Simulation summary

C_S–V_S complex with the vacancy across the layer in free-standing monolayer 2H-MoS2 / rev-vdW-DF2 / most stable charge with Fermi level in mid gap: 0.00 e
Ti adatom on free-standing monolayer 2H-WSe2 / r2SCAN+rVV10 / most stable charge with Fermi level in mid gap: 1 e
Br substitutional at the Se site of freestanding single-layer 2H-MoSe2 / dielectric-dependent range-separated hybrid r2SCAN / most stable charge with Fermi level in mid gap: 1 e / highest stable charge: 1 e / lowest stable charge: -1 e
Ti interstitial within a freestanding 2H-MoTe2 monolayer / DFT-HSE06 / most stable charge with Fermi level in mid gap: 0.00 e / highest stable charge: 0.00 e / lowest stable charge: -1 e
vanadium on W's site in free-standing monolayer WS2 (2H) under 2% biaxial compression / rev-vdW-DF2 / most stable charge with Fermi level in mid gap: -1 e
Mo on B's site in free-standing monolayer h-BN / rev-vdW-DF2 / most stable charge with Fermi level in mid gap: 0.00 e
an adatom of In on free-standing monolayer InSe / DFT-HSE06 / most stable charge with Fermi level in mid gap: 1 e / highest stable charge: 1 e / lowest stable charge: 0.00 e